Computed values

Formula  Space group  Method  Remark  Energy of mixing from Nb2Se5 and V2Se5 in the C2/c structure [meV/atom]
monoclinic NbVSe5  C2  DFT-LDA  doubtful: it includes the strain energy of another functional's geometry  0.615